{"formula": "Hf3CuGa3", "sg": "C2/m", "case": "Ta substituting for Hf (9-fold site), 1 in 18", "xc": "HSE", "density of states N(E) averaged over approximately EF ± 0.4 eV [states/eV per atom]": 0.428}
{"formula": "Ca5PdAu4", "sg": "P4/mmm", "case": "(110) surface, 10.0 Å film", "xc": "HSE", "density of states N(E) averaged over approximately EF ± 0.2 eV [states/eV per atom]": 0.470}
{"formula": "Sr4Pd5Zn3", "sg": "P-6m2, no. 187", "case": "Mg(Zn) defect (site 2 of 2), site fraction 1/9", "xc": "HSE", "energy of substitution [eV]": 0.24}
{"formula": "VZn3Ga3", "sg": "R-3m, no. 166", "case": "Ni(Zn) defect, site fraction 1/12", "xc": "GGA-PBEsol", "energy of substitution [eV]": -0.29}
{"formula": "Ba2Ag", "sg": "P-3m1, no. 164", "xc": "r²SCAN", "remark": "doubtful", "Fermi-surface average of vF [10⁵ m/s]": 3.346}
{"formula": "GaPbIO6", "sg": "P312, no. 149", "case": "(11-20) surface, film 7.8 angstroms in thickness", "xc": "r²SCAN", "calculated band gap [eV]": 2.24}
{"formula": "cubic perovskite BaMoO3", "case": "K(Ba) defect, with 25% potassium", "xc": "WC", "density of states N(E) averaged over approximately EF ± 0.4 eV [states/eV per atom]": 0.367}
{"formula": "ZrPd4Zn5", "sg": "P4/mmm, no. 123", "case": "(110) surface, film 6.5 angstroms in thickness", "xc": "HSE", "calculated band gap [eV]": 0.00}
{"formula": "AgZn3GaS5", "sg": "P1, no. 1", "xc": "r²SCAN", "calculated maximum bandgap in the neighbourhood of the Fermi energy [eV]": 2.173, "calculated gap between the highest occupied and lowest unoccupied levels [eV]": 2.173}
{"formula": "TaRuRhGa", "sg": "I-4m2", "case": "(100) surface, 8.2 Å film", "xc": "HSE", "remark": "doubtful: it includes the strain energy of another functional's geometry", "γ_surf [J/m²]": 2.69}
{"formula": "Co3AgCu3", "sg": "I4mm, no. 107", "case": "Li(Cu) defect (next to 4 Co and 8 Cu), site fraction 1/15", "xc": "r²SCAN", "density of states N(E) averaged over approximately EF ± 0.4 eV [states/eV per atom]": 0.520, "spin polarisation near the Fermi level [%]": -50.03, "total spin magnetic moment of the cell [μB]": 27.61, "highest spin magnetic moment among all atomic sites [μB]": 1.949}
{"formula": "In7GaAsSb7", "sg": "Cm", "case": "neutral As-on-In antisite (site 7 of 7), 48-atom cell, from the pure elements", "xc": "optPBE-vdW", "remark": "doubtful: it includes the strain energy of another functional's geometry", "formation energy E_f [eV]": 1.10}
{"formula": "VMo2B2", "sg": "P4/mbm, no. 127", "case": "(101) surface, film 5.5 angstroms in thickness", "xc": "r²SCAN", "γ_surf [J/m²]": 3.65}
{"formula": "Pt2CuS4", "sg": "P2/m, no. 10", "xc": "HSE", "a [angstrom]": 6.216, "lattice parameter b [angstrom]": 6.944, "c lattice constant [angstrom]": 6.476, "conventional unit cell angle β [degrees]": 115.7}
{"formula": "Fe5Co4Ni", "sg": "P4/m", "xc": "GGA-PBEsol", "C13 [GPa]": 199.8, "C33 [GPa]": 251.3, "C44 [GPa]": 146.3, "highest spin magnetic moment among all atomic sites [μB]": 2.747, "Poisson's ratio (Hill)": 0.344, "longitudinal wave speed cL in a polycrystal [km s⁻¹]": 6.041}
{"formula": "MgZn2O3", "sg": "C2221, no. 20", "case": "Al(Mg) defect, site fraction 1/8", "xc": "GGA-PBEsol", "energy of substitution [eV]": -0.57}